Simulation summary

Within r2SCAN+rVV10, In2Sr3As4 (space group C2/m) is found to have a b-axis electron effective mass of 0.13 m₀, an effective mass of electrons at an angle of 17° to the crystallographic a axis of 0.95 m₀ and an effective electron mass at 17° to the ab-plane normal of 2.5 m₀.

Within r2SCAN+rVV10, TlFr2As (space group Amm2) is found to have a b-axis electron effective mass of 0.39 m₀, a me*[100] of 0.52 m₀ and a c-axis electron effective mass of 1.4 m₀.

La2SiCl2 (space group P-3m1) was studied in r2SCAN+rVV10, where its in-plane electron effective mass m*ab equals 0.33 m₀ and its c-axis electron effective mass equals 0.62 m₀.

Within r2SCAN+U, K3NaFe2O8 (space group P-3m1) is found to have an in-plane electron effective mass m*ab of 4.2 m₀ and a c-axis electron effective mass of 13 m₀.